{"compound": "Mg and Mo co-doped wurtzite AlN (37.5% and 12.5% of cation sites, respectively)", "system": "stress-free, Al₂₄Mg₁₈Mo₆N₄₈ SQS supercell, one configuration", "method": "r2SCAN+rVV10", "remark": "an electronic state is unsure", "effective CN of Al": 3.8, "mean bond length at Al sites [Å]": 1.887, "effective CN of Mg": 3.8, "mean bond length at Mg sites [Å]": 2.062, "effective CN of Mo": 3.8, "mean bond length at Mo sites [Å]": 1.872}
{"compound": "gaseous MoOClBr⁺", "system": "doublet, cation of: bromochlorooxomolybdenum", "method": "ωB97X-D3(BJ)", "spin population (Hirshfeld) of the chlorine atom": 0.06, "spin population (Hirshfeld) of the bromine atom": 0.05}
{"compound": "Ge₆Lu₄Ru₇", "space_group": "Im-3m, No. 229", "system": "after r2SCAN structural relaxation", "method": "r2SCAN + Boltzmann transport with a constant relaxation time", "remark": "this method missed its lab check on Hall coefficients for a constant mean free path; the mean Hall coefficient's sign depends on the scattering that is assumed", "low-field Hall coefficient R_0 at T = 295 K [×10⁻¹⁰ m³/C]": -7.05}
{"compound": "amorphous Si3N4 with 4.3 NH2 and 4.3 NH per nm²", "system": "MoCl5 adsorbed on a full inhibitor layer of benzenethiol (bound by PhSH + NH2* → C6H5S* + NH3; 3.4 per nm²), 1.16 nm² cell, gas at 10 Pa", "method": "transition-state theory on rev-vdW-DF2//r2SCAN+rVV10", "remark": "not checked against measurements; one patch of a glass that a learned potential made; the slab has a lower form; with estimated vibrations", "log10 of the equilibrium fractional coverage of the molecular (non-dissociated) precursor state at 400 °C, ignoring its reactions": -9.5}
{"compound": "a-InGaZnO₄ (cooling rate 3 K/ps)", "system": "Zn atom (bonded to 4 O at 1.95 to 2.06 Å), defect-free, melt-quenched sample 7", "method": "r2SCAN with semicore states", "remark": "such values missed their lab check; a learned potential made the glass", "⁶⁷Zn quadrupolar coupling constant C_Q [MHz]": 29.4}
{"compound": "gas-phase dissociation YCp2 → YCp + Cp", "method": "r2SCAN-D4//ωB97X-D3(BJ)", "remark": "not checked against measurements; a ground state's spin is unsure", "bond dissociation energy D_0 [eV]": 4.46}
{"compound": "O vacancy near the interface of SiO₂ on Si₃N₄", "system": "with the Fermi level at the a-Si₃N₄ VBM and O₂ molecules as reference state, 0.4 Å into a-SiO₂ from interface 1, 2 silicon neighbors", "method": "HSE06", "remark": "one site in one model; not checked against measurements", "E^f (q = +1) [eV]": 5.69, "E^f (q = 0) [eV]": 5.23}
{"compound": "native oxide of Co metal (wurtzite CoO(0001) model, 5.7 bridging OH groups per nm²)", "system": "reaction [C6H5N]H* + Hf(NMe2)4 → [C6H5N]Hf(NMe2)3* + HNMe2 (Hf(NMe2)4 = tetrakis(dimethylamido)hafnium) at a full inhibitor layer of aniline (bound by aniline + OH* → C6H6N* + H2O; 3.6 per nm²), 1.40 nm² supercell, gas pressure 10 Pa", "method": "transition-state theory on optB88-vdW//r2SCAN+rVV10", "remark": "not checked against measurements; this method nearly closes the oxide's gap; with estimated vibrations", "log10 of the net rate per site in s⁻¹ at 150 °C, for this reaction in the absence of competing ones": -25.1, "log10 of the net rate per site in s⁻¹ at 250 °C, for this reaction in the absence of competing ones": -21.7, "log10 of the net rate per site in s⁻¹ at 350 °C, for this reaction in the absence of competing ones": -19.4}